When the aluminum–nitrogen complex (Al_Hf–N_O) in HfZrO4 (HZO) (Pc, no. 7) (chemically ordered alloy, most stable configuration at every charge state) is calculated with hybrid DFT (HSE06) (remark: the pair may not be bound; it may have changed its form; not checked against measurements), the change in defect formation energy at +2% biaxial strain in the (001) plane for charge state -2, with the Fermi level at the VBM is -22 meV.
When the aqueous equilibrium [Ga(C3H4N2)(H2O)5]³⁺ ⇌ [Ga(C3H4N2)(OH)(H2O)4]²⁺ + H⁺ (ligand, in any protonation state: imidazole) is calculated with PBE0-D3(BJ)/SMD//B3LYP-D4 with 12 explicit outer waters (remark: the same calculation in ωB97M-V/SMD missed its lab check; the method's mean absolute error on like measurements is 2.2 log units), the −log Ka at 25 °C is 1.3.
We ran a mean-field microkinetic model on rev-vdW-DF2 (worse than guessing on published processes) on three-step thermal ALD of TiSi2 on silicon-terminated C54-phase TiSi2(111) with TiBr4, SiHCl3 and H2 pulsed in that order (doses: 10 Pa for 2 s then 100 Pa for 10 s then 100 Pa for 10 s, with 5 s purges) (remark: this model missed its lab check; saturation is unsure, as dense layers rebuild the surface; no growth of TiSi2, with solid TiCl3 favoured; that may be false, as this functional puts deposition too far uphill; the amount may depend on the film's assumed reach) and found that its net Si atom uptake per ALD cycle at 100 °C is 0.00 atoms/nm² and its net Ti atom uptake per ALD cycle at 100 °C is 0.00 atoms/nm².
We ran DFT (r2SCAN) on the carbon–vacancy complex (C_O–V_O) in MgO (magnesium oxide) (at the global minimum of its migration energy profile) (remark: the supercell may bias an open shell's anisotropy; not checked against measurements) and found that its minimum principal component of the elastic dipole tensor for q = 0 (positive = expansive) is 7.8 eV, its intermediate principal elastic dipole component, charge 0 (sign convention: positive = expansive) is 8.2 eV and its elastic dipole tensor, max. principal value (q = 0, > 0 for expansion) is 14.3 eV.
We ran DFT (r2SCAN) on cleavage on the (111) plane of Mo (Im-3m) (remark: this method missed its lab check; leaves out plastic flow and lattice trapping) and found that its Griffith K_Ic for the least tough crack-front direction is 1.48 MPa m^0.5 and its Griffith fracture toughness K_Ic (max. over crack front orientations) is 1.49 MPa m^0.5.
We ran DFT (r2SCAN) on fcc Rh(111) with one adsorbed Ru atom per cell (100 Å² surface cell) (remark: not checked against measurements) and found that its share of surface-reflected electrons that conserve k∥ is 0.52 and its interband reflection probability of electrons is 0.44.
When the etch step *HfF5 + *O + HF(g) + HF(g) → *HfF5-F + *O-H + HF(g) (HF splitting its H-F bond over HfF5 and O, with a second HF as the proton's relay) on amorphous HfO2 with 6.7 F/nm² (at a site where one Hf atom starts bonded to F at 1.89, F at 2.06, F at 2.09, F at 2.15, F at 2.16, O at 1.96 Å, 1.19 nm² cell) is calculated with HSE06-D3(BJ)//r²SCAN+rVV10 (remark: not checked against measurements; one patch of a glass that a learned potential made; one site of one small amorphous model; the surface is metastable, as it has a lower form), the E_coads of both molecules before reaction (negative if bound) is -1.31 eV, the overall reaction energy, separated reactants to separated products is -0.41 eV, the energy of reaction at the most favorable site found, from isolated reactants to desorbed products is -0.72 eV and the energy of reaction from the isolated reactants to the adsorbed products, without desorption is -1.32 eV.
When antimony replacing aluminum in sapphire (alumina) (charge state -2, off-center Sb, free-carrier scattering neglected, defect concentration 1×10²⁰ cm⁻³, 300 K, RTA) is calculated with HSE06 (partly with r²SCAN force constants) + T-matrix and Boltzmann transport (remark: the same calculation in r2SCAN missed its lab check on dopants that give free carriers; the defect's scattering is probably a little low; may not be converged in the phonon mesh; the change in the bonds probably reaches beyond the atoms calculated), the vibrational frequency below which modes carry 50% of the phonon heat flux is 4.0 THz and the phonon mean free path (MFP) at which cumulative κ reaches 50% of the total is 34 nm.
We ran hybrid DFT (HSE06) on O on C's site next to O on C's site in 3C-SiC (F-43m) (in its lowest form at each charge) (remark: the pair may not be bound; not checked against measurements) and found that its Fermi level above EV at which the stable charge state changes between +4 and +2, for a hydrostatic volume change of -1.5% is 0.714 eV, its Fermi level above EV at which the stable charge state changes between +4 and +2, for a hydrostatic volume change of +1.5% is 0.682 eV, its ε(+4/+2) − E_VBM at -2% (001) biaxial strain, lowest-energy orientation is 0.535 eV, its ε(+4/+2) − E_VBM at +2% (001) biaxial strain, lowest-energy orientation is 0.489 eV, its ε(+4/+2) − E_VBM for the lowest-energy orientation under [110] uniaxial stress at -1% strain is 0.588 eV and its ε(+4/+2) − E_VBM for the lowest-energy orientation under [110] uniaxial stress at +1% strain is 0.582 eV.
We ran ωB97X-D3(BJ) on the bimolecular gas-phase addition step H2O + MoOCl4 → Mo(OH)2Cl4 and found that its separation in the product of the hydrogen and oxygen atoms whose bond was cleaved is 4.07 angstrom, its Mayer bond order between the formerly bonded H and O atoms in the product is 0.00, its r_Mo–O (new bond, product geometry) is 1.82 angstrom, its Mayer bond order between the newly bonded Mo and O atoms in the product is 1.26, its r_H–O (new bond, product geometry) is 0.97 angstrom and its Mayer bond order between the newly bonded H and O atoms in the product is 0.92.
We ran LAK on r²SCAN geometries on an O atom (bonded to 4 In; 3.79 Å from the defect) (the higher in coupling of 2 such) at an O vacancy holding two H (charge 0; as two H on metals; the missing O was bonded to 4 In; nearest metals In at 2.0 Å, In at 2.2 Å, In at 2.3 Å, In at 2.6 Å and In at 3.7 Å) in In2O3 in the amorphous state (remark: such values missed their lab check; a learned potential made the glass; the sign means little, as η is near 1) and found that its ¹⁷O C_Q is 1.44 MHz.
When the band of the antisymmetric N-H stretch of weakly hydrogen-bonded NH2 bonded to Hf and Si (one mode per cell) at the reacting site after the step N-H* + Hf(OMe)4 → N-Hf(OMe)3* + MeOH on NH2/NH-terminated β-Si3N4(0001) (6.0 NH2 nm⁻², 6.0 NH nm⁻²) (cell area 1.5 nm²) is calculated with rev-vdW-DF2 (remark: the product may have lower forms), the average length of the bonds undergoing the stretching vibration is 1.021 angstrom.
When a Zn atom (bonded to 4 O and 1 H; to 4 O without the defect; 2.01 Å from the defect) at interstitial H (charge -1; as H on metal; nearest metals In at 1.8 Å, Zn at 2.0 Å, Zn at 2.4 Å, Zn at 2.5 Å and In at 3.2 Å) in amorphous InGaZnO4 of low density (5.24 g/cm³) is calculated with DFT (r2SCAN) (remark: not checked against measurements; a learned potential made the glass; usually not the lowest form at this charge; without the cell's charged background, about 0.2 eV higher per unit of positive charge; with the core hole its sign may differ), the initial-state contribution to the Zn 1s binding energy shift from the average over Zn atoms in the defect-free film is -0.09 eV and the ΔEB(Zn 1s, initial state) with respect to the same site in the defect-free cell is -0.20 eV.
When CH3N(CH3)CH2CHN(CH3)CH3(ads) → CH3N(CH3)CHCHN(CH3)CH3(ads) + H(ads) on Ni-terminated δ-Ni2Si(100) (axes b < a < c) is calculated with rev-vdW-DF2 (remark: not checked against measurements), the ΔrE for separately adsorbed species is 0.19 eV.
We ran detailed balance with unit sticking on optB88-vdW//rev-vdW-DF2 on MoOI2 bound to the silicon-terminated (10-11) face of hexagonal-phase MoSi2 (remark: the same calculation in rev-vdW-DF2 missed its lab check on binding energies) and found that its lg(k_des/s⁻¹) at T = 200 °C is -29.8, its lg(k_des/s⁻¹) at T = 300 °C is -21.3 and its lg(k_des/s⁻¹) at T = 400 °C is -15.3.
When the gas-phase dissociation AuH⁻ → Au⁻ + H is calculated with ωB97M-V//ωB97X-D3(BJ) (remark: not checked against measurements), the D(0 K) is 1.75 eV.